Crystal	Method	Remark	Jump rate per path along the easiest diffusion direction at 25 °C [s⁻¹]	Jump rate per path along the easiest diffusion direction at 100 °C [s⁻¹]	Jump rate per path along the easiest diffusion direction at 250 °C [s⁻¹]	Jump rate per path along the easiest diffusion direction at 400 °C [s⁻¹]
individual gold atom adsorbed on the (110) surface of tungsten under an equibiaxial compressive strain of 1.5%	transition-state theory on RPBE with r2SCAN+rVV10's prefactor	not checked against measurements	5.4e+08	2.4e+09	1.3e+10	3.2e+10